Formula & Symmetry & Theory & S-wave velocity of the polycrystalline material [km/s] & ΘD (elastic) [K] \\
\hline
Ca₂GePt₂Si & #4 & r2SCAN & 1.562 & 188.4 \\
Cd₂MgS₆Zn₃ & #157 & MACE-MPA-0 (machine-learned potential) & 2.412 & 284.7 \\
As₄SSc₆Te & #12 & PET-MAD-S 1.6 (machine-learned potential) & 3.436 & 410.9 \\
CaGe₂MnRu & #119 & PBEsol & 2.790 & 358.7 \\
Cu₂LiS₂Se₂Ta & #3 & PBEsol & 1.708 & 198.4 \\
B₄CoCr₆Fe & #38 & MACE-MPA-0 (machine-learned potential) & 4.614 & 727.3 \\
Al₄SSeSi₂ & #82 & MACE-MPA-0 (machine-learned potential) & 3.217 & 380.6 \\
Cd₂Cs₂OSe₂ & #12 & PBEsol & 1.574 & 170.7 \\